DFT results

pristine cobalt (0001) substrate, N atom (bonded to 3 Co of the surface) of reacted NF3 (split into N (on Co) and 3 × F (on Co)), coverage 1.19 per nm² by r2SCAN+rVV10 (remark: other products may be lower) → shortest bond length N-Co (to the surface) 1.76 Å, longest bond length N-Co (to the surface) 1.86 Å, height above the adsorbate-free surface's top heavy atom 1.1 Å
S vacancy near the a-Al2O3/monolayer-MoS2 interface, 1.5 Å into the monolayer MoS2 from interface 1, total charge 0, reaction: the S vacancy + H2 → 2 H on its cations by HISS (remark: one path at one site in one model; a lower spin state wasn't relaxed; not checked against measurements) → energy of the transition state relative to the neutral site alone and H2 in the gas 0.55 eV